DFT results

hydroxylated m-HfO2(-111) slab with 2.3 singly coordinated and 2.3 bridge-bonded OH groups per nm² of surface, C atom (bonded to 3 H and S) of intact adsorbed MeSH, surface coverage 0.76 nm⁻² / r²SCAN ΔSCF on r²SCAN+rVV10 geometries (remark: its lab check passed, but had no case like this) / core-level C 1s binding energy (from the vacuum level of the adsorbate-free surface, calibrated to one measured line) 290.47 eV
OH/H-terminated Si(100)-(2×1) (one of each per dimer, all OH on the same side of the dimer row), C atom (in C7H6O; bonded to H and 2 C; one of 5 alike) of reacted benzaldehyde (inserted into a surface Si-Si bond), surface coverage 0.85 nm⁻² / PBEsol ΔSCF on r²SCAN+rVV10 geometries (remark: its lab check passed, but had no case like this; other products may be lower) / core-level C 1s binding energy (from the vacuum level of the adsorbate-free surface, calibrated to one measured line) 289.03 eV
Ru(0001) slab with an ordered (2×2) overlayer of O adatoms in threefold hcp positions (¼ monolayer), C atom (bonded to H, C and N; C-C 1.36 Å, C-N 1.37 Å) of intact adsorbed imidazole, surface coverage 0.99 nm⁻² / r²SCAN ΔSCF on r²SCAN+rVV10 geometries (remark: its lab check passed, but had no case like this; the hole is probably overscreened in this small cell) / core-level C 1s binding energy (from the Fermi level, calibrated to one measured line) 285.85 eV
clean NiAl(110), C atom (in C5CrO5; bonded to Cr, and to 2 Ni and 2 Al of the surface) of reacted Cr(CO)6 (split into C5CrO5 (on Al and Ni) and CO (on Ni)), surface coverage 1.08 nm⁻² / PBEsol ΔSCF on r²SCAN+rVV10 geometries (remark: its lab check passed, but had no case like this; other products may be lower) / core-level C 1s binding energy (from the Fermi level, calibrated to one measured line) 283.10 eV
SiO2(101) (α-cristobalite, OSiMe3: 2.4 nm⁻², OH: 2.4 nm⁻²), surface C atom (bonded to 2 H and Si, and to C of the adsorbate; 0.3 Å below the adsorbate-free surface's top heavy atom) beside reacted CF2 (turned into CHF2 (with H from the slab, on C)), surface coverage 0.61 nm⁻² / r²SCAN ΔSCF on r²SCAN+rVV10 geometries (remark: its lab check passed, but had no case like this; one of several forms of this termination; other products may be lower) / core-level C 1s binding energy (from the vacuum level of the adsorbate-free surface, calibrated to one measured line) 289.72 eV
surface-hydroxylated (0001) α-Al2O3 (areal density of bridging OH = 15.3 nm⁻²), C atom (in C6H6N; bonded to H and 2 C; one of 5 alike) of the adsorbed product of the step OH* + aniline → NHPh* + H2O, surface coverage 0.73 nm⁻² / HSE06 ΔSCF on r²SCAN+rVV10 geometries (remark: the product may have lower forms) / core-level C 1s binding energy (from the vacuum level of the adsorbate-free surface, calibrated to one measured line) 288.42 eV
bare W(110), C atom (bonded to H and 2 C, and to 2 W of the surface; C-C 1.44 to 1.45 Å, C-surface W 2.56 to 2.57 Å) of intact adsorbed PhSH, coverage 0.88 per nm² / PBEsol ΔSCF on r²SCAN+rVV10 geometries (remark: its lab check passed, but had no case like this; at best metastable, as a reacted form is lower) / core-level C 1s binding energy (from the Fermi level, calibrated to one measured line) 284.54 eV
bare TiN(100), C atom (bonded to O and Co, and to Ti of the surface) of intact adsorbed CoCp(CO)2, coverage 0.86 per nm² / r²SCAN ΔSCF on r²SCAN+rVV10 geometries (remark: its lab check passed, but had no case like this; partly dissociated, with a bond stretched by over 18%) / core-level C 1s binding energy (from the Fermi level, calibrated to one measured line) 285.94 eV
Mo(110) (clean surface), C atom (bonded to H, 2 C and Mo, and to Mo of the surface; C-C 1.43 to 1.48 Å, C-Mo 2.24 Å, C-surface Mo 2.32 Å) of intact adsorbed Mo(C6H6)2, surface coverage 0.89 nm⁻² / PBEsol ΔSCF on r²SCAN+rVV10 geometries (remark: its lab check passed, but had no case like this; partly dissociated, with a bond stretched by over 18%; at best metastable, as a reacted form is lower) / core-level C 1s binding energy (from the Fermi level, calibrated to one measured line) 284.81 eV
Ir(111) (clean surface), C atom (bonded to O and Mo, and to Ir of the surface; one of 3 alike) of intact adsorbed Mo(CO)6, surface coverage 0.98 nm⁻² / r²SCAN ΔSCF on r²SCAN+rVV10 geometries (remark: its lab check passed, but had no case like this; at best metastable, as a reacted form is lower) / core-level C 1s binding energy (from the Fermi level, calibrated to one measured line) 285.89 eV
gaseous diethylselenium (SeEt2), C atom (bonded to 3 H and C; one of 2 alike), single molecule in vacuum / r²SCAN ΔSCF on r²SCAN+rVV10 geometries (remark: its lab check passed, but lacked some of these elements) / core-level C 1s binding energy (from the vacuum level, calibrated to one measured line) 290.67 eV / core-level C 1s binding-energy shift (relative to C bonded to 4 H in gaseous CH4) -0.17 eV / initial-state part of the C 1s shift (relative to C bonded to 4 H in gaseous CH4) 0.51 eV / final-state (screening) part of the C 1s shift (relative to C bonded to 4 H in gaseous CH4) -0.68 eV
Rh(111) (clean surface), C atom (in C4H9S; bonded to 3 H and C) of reacted BuSH (split into C4H9S (on Rh) and H (on Rh)), surface coverage 1.01 nm⁻² / RPBE ΔSCF on r²SCAN+rVV10 geometries (remark: its lab check passed, but had no case like this; other products may be lower) / core-level C 1s binding energy (from the Fermi level, calibrated to one measured line) 284.49 eV
amorphous InGaZnO4 with a surface OH density of 6.9 nm⁻², C atom (in C6H15O3Si; bonded to 3 H and C; one of 3 alike) of the adsorbed product of the step O-H* + Si(OEt)4 → O-Si(OEt)3* + EtOH, surface coverage 0.86 nm⁻² / PBEsol ΔSCF on r²SCAN+rVV10 geometries (remark: its lab check passed, but had no case like this; one small patch, and a learned potential made the glass; the surface is metastable, as it has a lower form; the product may have lower forms) / core-level C 1s binding energy (from the vacuum level of the adsorbate-free surface, calibrated to one measured line) 289.65 eV
hydroxylated (-111) surface of monoclinic ZrO2 with 4.5 bridging OH groups per nm², C atom (in C2H5S; bonded to 3 H and C) of the adsorbed product of the step OH* + EtSH → SEt* + H2O, surface coverage 0.75 nm⁻² / r²SCAN ΔSCF on r²SCAN+rVV10 geometries (remark: its lab check passed, but had no case like this; the product may have lower forms) / core-level C 1s binding energy (from the vacuum level of the adsorbate-free surface, calibrated to one measured line) 289.22 eV
amorphous Si3N4 slab terminated by NH2 (4.3 nm⁻²) and NH (4.3 nm⁻²), C atom (bonded to H, 2 C and Mg; one of 6 alike) of intact adsorbed MgCp2, surface coverage 0.86 nm⁻² / HSE06 ΔSCF on r²SCAN+rVV10 geometries (remark: its lab check passed, but had no case like this; one small patch, and a learned potential made the glass; the surface is metastable, as it has a lower form; partly dissociated, with a bond stretched by over 18%) / core-level C 1s binding energy (from the vacuum level of the adsorbate-free surface, calibrated to one measured line) 287.64 eV
gaseous (1,3-cyclohexadiene)(methylcyclopentadienyl)iridium (Ir(MeCp)(chd)), C atom (bonded to 3 C and Ir), isolated molecule / RPBE ΔSCF on r²SCAN+rVV10 geometries (remark: its lab check passed, but lacked some of these elements) / core-level C 1s binding energy (from the vacuum level, calibrated to one measured line) 290.31 eV / core-level C 1s binding-energy shift (relative to C bonded to 4 H in gaseous CH4) -0.53 eV
Cu(111) (clean surface), C atom (in C8H8O2Ru; bonded to O and Ru, and to Cu of the surface; one of 2 alike) of reacted tricarbonyl(1,3-cyclohexadiene)ruthenium (split into C8H8O2Ru (on Cu) and CO (on Cu)), surface coverage 1.14 nm⁻² / RPBE ΔSCF on r²SCAN+rVV10 geometries (remark: its lab check passed, but had no case like this; other products may be lower) / core-level C 1s binding energy (from the Fermi level, calibrated to one measured line) 285.95 eV
clean (010)-oriented NiSi surface (Pnma convention, b shorter than a and c), C atom (bonded to N and 2 C) of intact adsorbed aniline, surface coverage 0.89 nm⁻² / r²SCAN ΔSCF on r²SCAN+rVV10 geometries (remark: its lab check passed, but had no case like this; the thin slab distorts; the surface is metastable, as it has a lower form) / core-level C 1s binding energy (from the Fermi level, calibrated to one measured line) 285.65 eV
gaseous (benzene)(1,3-cyclohexadiene)ruthenium (Ru(C6H6)(chd)), C atom (bonded to H, 2 C and Ru; C-C 1.42 to 1.43 Å, C-Ru 2.13 Å; one of 2 alike), isolated molecule / RPBE ΔSCF on r²SCAN+rVV10 geometries (remark: its lab check passed, but lacked some of these elements) / core-level C 1s binding energy (from the vacuum level, calibrated to one measured line) 289.66 eV / core-level C 1s binding-energy shift (relative to C bonded to 4 H in gaseous CH4) -1.18 eV